crystal & symmetry & system & theory & remark & result \\
\hline
tetragonal Cu₄Ni₄Pd & I4/mmm & - & MACE-MPA-0 (machine-learned potential) & - & bulk modulus K 159 GPa \\
MnAl (manganese aluminum) & - & (100)-cut slab, roughly 8 angstroms thick, using the ordered phase's crystallographic axes, outermost aluminum atoms replaced by indium & r2SCAN meta-GGA & - & electronic density of states near the Fermi level (within about 0.2 eV) 0.564 states/eV per atom; DOS spin polarization near EF -29.92 %; maximum spin magnetic moment on a single atom 3.715 μB \\
hexagonal SnNiLa₃ & P6₃/mmc & - & PBEsol+DMFT & - & calculated electronic band gap 0.00 eV \\
tetragonal AgPd₂Se₄ & I4₁/amd & Cu substitutional on Ag, on 1 of 4 sublattice sites & MACE-MPA-0 (machine-learned potential) & - & substitutional energy -0.13 eV \\
monoclinic Mo₄S₃Se₂Te₃ & Pm & neutral Mo vacancy (next to 4 S and 2 Te), 24-atom simulation cell, with respect to the elemental phases & rVV10 & - & ΔEf 4.12 eV \\
orthorhombic Ni₅YB₂ & Immm & - & DFT (PBEsol) & - & electronic density of states near the Fermi level (within about 0.4 eV) 0.532 states/eV per atom \\
tetragonal AgPd₅ & P4/mmm & (110) face, thickness t = 11.7 Å & HSE06 hybrid DFT & doubtful: it includes the strain energy of another functional's geometry & specific surface energy 1.36 J m-2 \\
NaPoSeS & F222 & - & TM & - & electronic density of states near the Fermi level (within about 0.4 eV) 0.233 states/eV per atom \\
orthorhombic ordered Hf₀.₂₅Zr₀.₇₅Bi & Pmmn & Sn substitutional on Bi (site 1 of 3), on 1 of 16 sublattice sites & DFT (PBEsol) & - & electronic density of states near the Fermi level (within about 0.4 eV) 0.600 states/eV per atom \\
monoclinic Zr₅C₄O & C2/m & Si substitutional on C (site 1 of 2), on 1 of 12 sublattice sites & optB88-vdW & - & electronic density of states near the Fermi level (within about 0.4 eV) 0.296 states/eV per atom \\
trigonal MoY₂Ba₃O₉ & P3̄m1 & neutral O vacancy (6-fold site), simulation box of 30 atoms & r2SCAN meta-GGA & - & avg. 1NN radial relaxation around the defect (+ outward, − inward) 0.085 Å; largest displacement of a host atom 0.289 Å \\
CsNaTlBi & R3m & - & LAK & - & calculated electronic band gap 0.42 eV \\